ZrO2:(Al,W) in the polar Pca2₁ phase, on 6.25% and 3.12% of cation sites respectively, zero stress, single Zr29Al2WO64 SQS, homogeneous polarization switching via Pbcm, O ions crossing the cation planes / HSE06 on r2SCAN+rVV10 geometries / calculated bandgap (at the transition state): 3.97 eV
α-cristobalite SiO2(101) with a single-silanol surface concentration of 4.9 × 10¹⁴ cm⁻², reaction Zr-O-H* + ZrCl4 → Zr-O-ZrCl3* + HCl (next cycle's ligand exchange; following O-H* + ZrCl4 → O-ZrCl3* + HCl and then O-ZrCl3* + H2O → O-ZrCl2(OH)* + HCl and then O-ZrCl2(OH)* + H2O → O-ZrCl(OH)2* + HCl and then O-ZrCl(OH)2* + H2O → O-Zr(OH)3* + HCl; the grafted Zr is bonded to one O and one OH of the surface), in-plane supercell area of 1.63 nm² / transition-state theory on RPBE//r2SCAN+rVV10 (remark: r2SCAN+rVV10 missed its lab check on barriers; a lower path may exist) / log10 surface reaction rate constant (s⁻¹, from the adsorbed state, 100 °C): 3.5 / log10 surface reaction rate constant (s⁻¹, from the adsorbed state, 200 °C): 5.4 / log10 surface reaction rate constant (s⁻¹, from the adsorbed state, 300 °C): 6.7 / log10 surface reaction rate constant (s⁻¹, from the adsorbed state, 400 °C): 7.6
Ir(hfac)(CO)2* → Ir(hfac)(CO)* + CO* on Ir(211) at 5.5 H per nm² precoverage, 1.82 nm² cell, hfac: hexafluoroacetylacetonate / harmonic transition-state theory on rev-vdW-DF2 (remark: this method missed its lab check on clean surfaces' barriers; may be too fast, as any rise to the separated fragments isn't counted) / log10 of the forward rate constant in s⁻¹ at 200 °C: 12.4 / log10 of the forward rate constant in s⁻¹ at 300 °C: 12.5 / log10 of the forward rate constant in s⁻¹ at 400 °C: 12.5 / decadic logarithm of the reactive sticking coefficient at 300 °C in the absence of blocking by the layer: 0.0
Pt (platinum) [Fm-3m, #225], (701) surface plane, miscut from (100), without reconstruction / RPBE on rescaled PBEsol geometries (remark: not checked against measurements) / WF: 5.40 eV [observed: Pt (Fm-3m): work function 5.7 eV (approximate value)]
Si vacancy near the SiO2/4H-SiC(1-100) interface, interface 1, 1.9 Å deep in SiC (4H polytype), site with C coordination number 4 / HSE06 (remark: one site in one model) / total spin magnetic moment (q = -4): 0.00 Bohr magnetons / d(C–C), shortest across the vacancy in the -4 charge state: 3.27 angstrom
tBuNH2 adsorbed on Si(111), with one H on each top Si atom, coverage 0.87 per nm², intact / r2SCAN+rVV10 / minimum nonbonded H(ads)···H(surf) distance: 2.22 angstrom
rutile SnO2 [P42/mnm], Cr on Sn's site, charge -1, spin 3/2, about D2h symmetry, nucleus: Sn with 6 O at 2.04 to 2.09 Å, 3.15 Å from the atom with the most spin, mean of 2 alike / PBEsol on HSE06 geometries (remark: not a gapped ground state in this method) / Voronoi spin population of the atom: 0.011 electrons
glassy LaAlO3, reaction La-O + H2 → La-H + H-O of one molecule with one La-O bond, at one 2.4 Å bond chosen for a low-lying TS, where the attacked La has 7 O neighbors and the leaving O has 1 Al and 2 La, at 102° and 125° to the bond / r2SCAN+rVV10 (remark: not checked against measurements; a learned potential made the glass; the search is unsure in glasses with a metal) / ΔE(free molecule + empty glass → pre-reaction complex): 0.28 eV
a-Ga-Zn-O (cation ratio Ga:Zn = 5:1), Zn atom (bonded to 5 O; to 4 O without the defect; 3.85 Å from the defect) at interstitial H (charge -1; as H on metal; nearest metals Ga at 1.6 Å, Zn at 2.2 Å, Zn at 2.8 Å, Ga at 2.9 Å and Ga at 3.0 Å) / r2SCAN (remark: such values missed their lab check; a learned potential made the glass; usually not the lowest form at this charge) / ⁶⁷Zn NQCC (C_Q): -11.3 MHz / quadrupole asymmetry parameter η: 0.79
glassy Ta3N5, reaction Ta-N + HBr → Ta-Br + H-N of one molecule with one Ta-N bond, one site chosen for a low-lying TS, d(Ta–N) = 1.9 Å, ∠Ta–N–Ta = 145°, 6 N on the attacked Ta, 2 Ta on the leaving N / r2SCAN+rVV10 (remark: a learned potential made the glass; other bonds change too; the molecule splits at another bond first; the attacked bond doesn't fully break) / zero-point vibrational energy correction to the reaction energy (isolated molecule and bare glass as reactants): 0.18 eV
Al-doped InAs (F-43m, 2.8×10²⁰ cm⁻³, 1.56% of In sites substituted), neutral dopants in a periodic supercell, lattice constants fixed at the undoped r2SCAN+rVV10 values, without SOC / TASK on r2SCAN geometries (remark: not checked against measurements) / rms electron–impurity matrix element times supercell volume at momentum transfer 0.45 Å⁻¹, 1.25 eV from the band edge: 30 eV Å³
O vacancy plus N close to the interface between amorphous SiO2 and β-phase Ga2O3(-201), 1.0 Å into β-Ga2O3 from interface 1 / TASK (remark: one site in one model; a metastable level in HSE06; the defect moves or rebonds away from this site; includes a wider rearrangement of the stack; the same calculation in HSE06 missed its lab check) / ε(+3/+2) − E_VBM(β-Ga2O3): 2.23 eV
cuprite copper(I) oxide, magnesium at the copper position next to an oxygen vacancy, charge -1, atom: O with 1 Mg at 1.90 Å and 3 Cu at 1.90 to 2.23 Å, part of the defect / HSE06 ΔSCF on r2SCAN geometries (remark: such values missed their lab check) / O 1s core-level binding energy shift from the defect-free crystal: -3.26 eV
short-circuited Pd(110)/Pca2_1-Hf0.5Zr0.5O2(001)/Pd(110) heterostructure, monodomain ordered-alloy ferroelectric 8 cation layers thick, fcc Pd constrained to its in-plane lattice, abrupt interfaces, polarization with respect to Fm-3m fluorite / PBEsol on r2SCAN+rVV10 geometries (remark: the same calculation in HSE06 missed its lab check; an electrode reconstructed) / electron Schottky barrier height with polarization pointing away from the interface: 2.22 eV / n-type SBH (polarization into the interface): 2.71 eV / hole Schottky barrier height with polarization pointing away from the interface: 1.82 eV / p-type SBH (polarization into the interface): 1.33 eV
adsorbate-free Ge(100) with buckled Ge-Ge dimers in a p(2×2) arrangement, N atom (in C6H18N3Zr; bonded to 2 C and Zr; one of 2 alike) of the adsorbed product of the step Zr(NMe2)4 → Zr(NMe2)3* + NMe2*, adsorption density 0.78 nm⁻² / HSE06 ΔSCF on r2SCAN+rVV10 geometries (remark: not checked against measurements; the product may have lower forms) / N 1s core-level shift relative to N bonded to 2 C and Zr in gas-phase Zr(NMe2)4: 0.24 eV
baddeleyite (zirconium dioxide), gallium at the zirconium position next to germanium at the zirconium position, most stable geometry for each charge state / HSE06 (remark: not checked against measurements) / change in defect formation energy at -1.5% volumetric strain under hydrostatic deformation, charge state -3, Fermi level at the VBM: 164 meV / change in defect formation energy at +1.5% volumetric strain under hydrostatic deformation, charge state -3, Fermi level at the VBM: -112 meV / strain-induced shift in formation energy under -2% in-plane biaxial strain on (001), q = -3, E_F = E_VBM: 280 meV / strain-induced shift in formation energy under +2% in-plane biaxial strain on (001), q = -3, E_F = E_VBM: -274 meV / ΔE^f (q = -3, E_F = E_v, σ ∥ [100], ε = -1%): 130 meV / ΔE^f (q = -3, E_F = E_v, σ ∥ [100], ε = +1%): -129 meV
In-Ga-Zn oxide (amorphous, 10:1:1 metal atomic ratio), O atom (of those within 4 Å) whose 1s level changes most at an O vacancy (charge +2) / r2SCAN (remark: such values missed their lab check; a learned potential made the glass; some sites aren't minima in HSE06; some sites include a lasting rearrangement of the glass) / mean abs(C_Q) of ¹⁷O over 33 sites: 3.29 MHz / lowest absolute value of C_Q(¹⁷O) across 33 sites: 0.53 MHz / ¹⁷O NMR quadrupolar coupling magnitude abs(C_Q), highest of 33 sites: 6.36 MHz / 1σ scatter of absolute ¹⁷O C_Q values over 33 sites: 1.41 MHz / ¹⁷O quadrupole coupling constant magnitude C_Q averaged over the 3 sites where the ¹⁷O bonds to 2 In, 1 Ga and 1 Zn: 3.17 MHz / mean magnitude of the nuclear quadrupole coupling constant C_Q of ¹⁷O over the 6 sites bonded to 3 In: 4.44 MHz
Si2N2O (disilicon dinitride oxide), O recoil, Si2N2O-type structure (a > b > c), 2 Si neighbours, 200 atoms, 0 K, knock-on launched ≈3° from [100], 18° off the nearest bonded-neighbour direction, 0.5 Å impact parameter with the Si atom 1.6 Å ahead, single 35.7 eV recoil / r2SCAN molecular dynamics / distance between the recoiling atom and its original site 27.63 fs into the recoil: 2.15 angstrom / distance between the recoiling atom and its original site 42.29 fs into the recoil: 3.05 angstrom / distance between the recoiling atom and its original site 62.03 fs into the recoil: 3.43 angstrom / distance between the recoiling atom and its original site 93.98 fs into the recoil: 3.98 angstrom / distance between the recoiling atom and its original site 139.11 fs into the recoil: 3.42 angstrom / distance between the recoiling atom and its original site 208.19 fs into the recoil: 2.80 angstrom
decomposition of surface-bound Al(CH2CHCH2)(CH3) to surface-bound Al(CH2CHCH2) and CH3 on aluminum-terminated NiAl(100) / harmonic transition-state theory on RPBE//rev-vdW-DF2 / log10 of the forward rate constant in s⁻¹ at 200 °C: 6.9 / log10 of the forward rate constant in s⁻¹ at 300 °C: 7.8 / log10 of the forward rate constant in s⁻¹ at 400 °C: 8.4 / 300 °C reverse rate constant per site at unit coverages, log10(k/s⁻¹): 5.8
N on O's site with added F near the interface of amorphous SiO2 on amorphous InGaZnO4, 6.5 Å into the amorphous InGaZnO4 from interface 1 / HISS (remark: one site in one model; the glass itself may hold the carrier; includes a wider rearrangement of the stack; an unsure charge correction; the same calculation in HSE06 missed its lab check) / trap energy E_T − E_V for the +6/+4 transition, with respect to the a-InGaZnO4 valence band: 0.61 eV
2H-molybdenum disulphide, nitrogen at the sulfur position next to titanium at the molybdenum position, 2H polytype, at the measured lattice, charge -1, atom: Mo with 1 N at 1.98 Å and 5 S at 2.40 to 2.43 Å, 2.0 Å from the defect / r2SCAN ΔSCF (remark: such values missed their lab check, which had only other elements) / Mo 3d core-level binding energy shift from the defect-free crystal: -0.49 eV / initial-state contribution to the Mo 3d core-level shift relative to the perfect crystal: -0.47 eV / screening contribution to the Mo 3d binding-energy shift with respect to the pristine crystal: -0.02 eV
4H-silicon carbide [P63mc, #186], platinum interstitial defect, 4H polytype, charge +1, spin 1/2, about C1 symmetry, nucleus: Pt with 3 C at 1.93 to 2.18 Å and 4 Si at 2.14 to 2.53 Å, part of the defect, 1.93 Å from the atom with the most spin / HSE06 (remark: transition-metal guests' couplings missed their lab check; the orbital term is left out, and may be large) / axial component (A_∥ − A_iso)/2 of the ¹⁹⁵Pt hyperfine tensor: -90.3 MHz
ZrB2 (zirconium diboride) [P6/mmm, #191], bismuth at the boron position, chemical-potential range limited by precipitation of the pure elements or by vacancies forming spontaneously, without other compounds as competing phases / PBEsol on r2SCAN geometries (remark: not checked against measurements; may not be converged with the cell's size) / heat of solution of bulk bismuth at the Zr-rich limit: 8.15 eV / heat of solution of bulk bismuth at the B-rich limit: 9.77 eV
zinc-blende SiGe [F-43m], Fe on Si's site, an ordered alloy, charge 0, spin 2, about C3v symmetry, nucleus: Si with 4 Ge at 2.40 to 2.42 Å, 3.92 Å from the atom with the most spin, mean of 3 alike / DD-PBE0 on HSE06 geometries / Voronoi spin population of the atom: 0.014 electrons